## monoclinic HfO2 in P21/c, Mg on Hf's site next to W on Hf's site, charge +1, spin 1/2, about C1 symmetry, nucleus: Hf with 7 O at 2.04 to 2.24 Å, 2.24 Å from the atom with the most spin
HSE06 results
remark: this charge is never the stable one; the isotropic part lacks core polarization
principal ¹⁷⁷Hf hyperfine value (smallest in size): -13.5 MHz
principal ¹⁷⁷Hf hyperfine value (middle in size): -14.3 MHz
principal ¹⁷⁷Hf hyperfine value (largest in size): -15.9 MHz